## NiMo [P4/mmm, tetragonal]
PBEsol results
single-crystal elastic constant C13: 219.4 GPa
single-crystal elastic constant C33: 334.6 GPa
single-crystal elastic constant C44: 158.3 GPa
Drude plasma energy ħω_p averaged over directions: 6.968 eV
Drude ħω_p (ab-plane component): 7.436 eV
intraband plasma frequency ωp (E ∥ c): 5.923 eV

## MgInS2I [P2/m]
PBEsol results
ρ_calc: 4.187 g/cm³
average nearest-neighbor distance: 2.567 angstrom
cell length a: 4.638 angstrom
cell parameter along the b axis: 3.789 angstrom
c-axis lattice parameter: 7.652 angstrom
conventional-cell β: 103.2 degrees

## In₃GaAl₂P₆ [P3m1, trigonal]
PBEsol results
directionally averaged hole effective mass (harmonic mean): 0.252 m_0
Hill-averaged shear modulus GH: 38.43 GPa
Hill-averaged Young's modulus: 98.47 GPa
single-crystal elastic constant C11: 132.1 GPa
single-crystal elastic constant C12: 48.45 GPa

## In₂GaN₂Sb [P3m1, trigonal]
PBEsol results
ρ_calc: 6.748 g/cm³
average nearest-neighbor distance: 2.168 angstrom
cell length a: 3.296 angstrom
c-axis lattice parameter: 11.75 angstrom
avg. NN distance at the N site (4 neighbors): 2.052 angstrom

## Sn₂GeC₇ [Imm2, orthorhombic]
r2SCAN results
D(E) averaged from about 0.2 eV below to about 0.2 eV above EF: 0.128 states/eV per atom

## PbMg₂SeTe₂ [Cm, monoclinic]
r2SCAN results
directionally averaged hole effective mass (harmonic mean): 0.770 m_0

## CsICl2 [R-3m], +4.5% shear strain between [0001] and [1-100]
PBEsol results
calculated band-gap energy: 2.1 eV

## half-Heusler YNiBi
PBE results
softest optical mode frequency at q = 0 (negative if unstable): 143.8 1/cm

## SnGe [Pmna], +1% biaxial strain in the (001) plane
PBEsol results
V/N: 29 Å³/atom

## Hf₂NbN₃ [P-3m1, trigonal]
PET-OMat-S (machine-learned potential) results
ΔEf: -1.5 eV atom⁻¹

## Zn₂SnGeO₆ [R3, rhombohedral], under biaxial strain of +0.8% in the (10-10) plane
SevenNet-0 (machine-learned potential) results
E_strain: 1.236 meV per atom
mean in-plane stress σ∥ (positive = tensile): 2.257 GPa

## AlB2N3 [Cm]
optB86b-vdW results
average electron effective mass: 0.96 m_0

## CoPt₂NiSi₄ [Pm, monoclinic], -2% [001] uniaxial strain
PBEsol results
D(E) averaged from about 0.2 eV below to about 0.2 eV above EF: 0.257 states/eV per atom
E_strain: 3.587 meV per atom
uniaxial stress (tension positive): -4.218 GPa

## Na₄LiBr₅ [I4/mmm, tetragonal], +0.5% [001] uniaxial strain
PBE results
calculated band-gap energy: 4.1 eV

## MgAgN [F-43m, cubic]
PBEsol results
ΔEf: 0.2 eV atom⁻¹

## Ta3VO10 [Pm], +0.8% biaxial strain in the (001) plane
SevenNet-l3i5 (machine-learned potential) results
remark: doubtful: the cells may differ in a second way, such as a distortion that only some of them made, so their differences needn't come from the stated change
E_strain: 2.145 meV per atom
mean in-plane stress σ∥ (positive = tensile): 2.259 GPa

## PtNi₃Ge₂Si₂ [P4mm, tetragonal]
PBEsol results
D(E) averaged from about 0.2 eV below to about 0.2 eV above EF: 0.327 states/eV per atom

## WAu [Pm-3m, cubic]
LDA+SOC results
remark: doubtful: it includes the strain energy of another functional's geometry
ΔEf: 0.7 eV atom⁻¹

## BiTaTe4 [P-6m2]
TPSS results
D(E) averaged from about 0.2 eV below to about 0.2 eV above EF: 0.880 states/eV per atom

## portlandite (CaH₂O₂), under biaxial strain of -1.5% in the (0001) plane
PBE+D3(BJ) results
average electron effective mass: 0.48 m_0

## RbZn2AsS [I-4m2]
mBJ+SOC results
average electron effective mass: 0.18 m_0

## zincblende germanium carbide [F-43m, cubic], under biaxial strain of +1% in the (001) plane
PET-OMat-S (machine-learned potential) results
E_strain: 2.404 meV per atom
mean in-plane stress σ∥ (positive = tensile): 3.158 GPa

## SrBaZr₂O₆ [P4/mmm, tetragonal]
MACE-MPA-0 (machine-learned potential) results
V/N: 15 Å³/atom

## W2S3Se [P3m1]
GFN1-xTB (tight binding) results
calculated smallest direct gap: 1.701 eV